DFT results

crystal  system  functional  remark  result
C DB with three Si nearest neighbours near the interface of SiO₂/4H-SiC, polar faces  0.8 Å into the 4H-SiC from interface 2, the C face, (000-1), of 4H-SiC against SiO2, total charge 0, reaction: C• + H2 → C-H + H  LC-ωPBE  one path at one site in one model; the same calculation in HSE06 missed its lab check  forward barrier 0.74 eV; reverse barrier 0.73 eV; reaction energy (final less initial state) 0.00 eV
Si•(O₂Si) dangling bond near the Si(001)/SiO₂ boundary in interface model 2  0.9 Å into the amorphous SiO2 from interface 1, total charge 0, reaction: Si-H → bare Si + H on a nearby anion  HISS  one path at one site in one model; a route with other bond changes is lower; the same calculation in HSE06 missed its lab check  forward barrier 3.88 eV; reverse barrier 1.12 eV